| Formula | Symmetry | Case | Functional | Remark | Result |
|---|---|---|---|---|---|
| ordered Hf₀.₅Zr₀.₅N | P321, trigonal | - | r2SCAN | - | mass per unit volume 9.572 g/cm³; average distance from each atom to its closest neighbor 2.204 Å; lattice parameter a 5.428 Å; unit cell dimension c 6.073 Å; average distance from Zr to its 3 nearest neighbors 2.235 Å; average distance from Hf to its 3 nearest neighbors 2.203 Å |
| Sr2HgAsSb | Cmc21 | (100) surface, 9.2 Å film | r2SCAN | - | E_surf 0.63 J/m2 |
| Gd₂B₃C₂(100) surface | Cmmm, orthorhombic | film 8.5 angstroms in thickness | PBEsol | - | E_surf 1.78 J/m2 |
| AuRhNb₆ | Pm3̄, cubic | vanadium at the Nb position, substitution level 1/24 | r2SCAN | - | substitution energy 0.23 eV |
| In₃Mg₈(100) surface | C2/m, monoclinic | film 9.6 angstroms in thickness | PBEsol | - | work function φ 3.71 eV |
| Pd₄Ti(110) surface | I4/m, tetragonal | film 8.7 angstroms in thickness | vdW-DF-cx | - | calculated energy band gap 0.00 eV |
| Nb₃N | Pnma, orthorhombic | - | r2SCAN+SOC | - | formation enthalpy -0.72 eV atom⁻¹ |
| Bi₃SbO₂S₄ | Cm, monoclinic | - | vdW-DF3-opt1 | doubtful: it includes the strain energy of another functional's geometry | alloy formation enthalpy from the C2/m parent compounds Bi₂OS₂ and Sb₂OS₂ 15.23 meV per atom |